DFT results

HSE run on Ag1 F5 Mg1 Zn1 in Cmc21 finished: formation energy from the elements = -2.57 eV/atom
r²SCAN run on Zr2Ti2Nb2Ni9 in P1 finished: formation energy from the elements = -0.22 eV/atom